{"formula": "Cu(111) (bare) against a-Si3N4 terminated by NH2 at 4.3 per nm² and NH at 4.3 per nm²", "case": "initial uptake of tetrakis(tert-butoxo)hafnium after the inhibitor 3-hexyne (100 Pa; a layer with a one-molecule gap in each cell wherever it stays), precursor partial pressure 10 Pa", "xc": "transition-state theory on rev-vdW-DF2//r2SCAN+rVV10 (no better than guessing on published processes)", "remark": "this method missed its lab check on sticking probabilities; first steps on ideal surfaces, not a film's selectivity; one patch of a glass that a learned potential made; the slab has a lower form; this approach missed its lab check on selectivity; uptake on Cu(111) is rough", "orders of magnitude by which uptake on Cu(111) is faster than on Si3N4 at 150 °C": -2.0, "orders of magnitude by which uptake on Cu(111) is faster than on Si3N4 at 250 °C": -13.5}
{"formula": "bare Co(0001)", "case": "ordered monolayer of the phosphonic acid C6H7O3P (R-PO(OH)2 → RPO3* + H2, R = phenyl), 4.76 molecules per nm², 2 per cell", "xc": "rev-vdW-DF2", "remark": "this kind of calculation missed its lab check", "adlayer thickness from the outermost atom of the uncoated surface to that of the adsorbates, disregarding hydrogen [Å]": 6.9}
{"formula": "Si", "sg": "#227", "case": "intrinsic SF on (111)", "xc": "r2SCAN", "fault energy per unit area [mJ/m²]": 54.6, "unrelaxed fault energy [mJ/m²]": 58.4}
{"formula": "Si(001)–Al2O3 interface", "case": "Al atom (bonded to 6 O at 1.82 to 2.28 Å; 3.7 Å into the amorphous Al2O3 from the interface) in a stack", "xc": "HSE06 ΔSCF", "remark": "atoms' shifts narrowly missed their lab check; one small model of the interface; the frozen core made Al's shifts 12% off in test molecules", "Al 2p core-level shift with respect to the mean binding energy in the a-Al2O3 interior [eV]": 0.15}